crystal & system & functional & remark & apparent activation energy relative to the gas-phase reactant [eV] \\
\hline
Br–H bond scission in adsorbed HBr on Mo(321) with a Br precoverage of 7.2 × 10^14 cm⁻² & A = 1.11 nm² & r2SCAN+rVV10//rev-vdW-DF2 & the same calculation in rev-vdW-DF2 missed its lab check on clean surfaces' barriers; any barrier to entering the layer is left out; the saddle is mainly another motion than the bond's breaking & -0.26 \\
the reaction CH3OH* → CH2OH* + H* on Ru(0001) precovered with 5.9 CH3 per nm² & 1.02 nm² cell & optB88-vdW//rev-vdW-DF2 & the same calculation in rev-vdW-DF2 missed its lab check on clean surfaces' barriers; any barrier to entering the layer is left out & 0.17 \\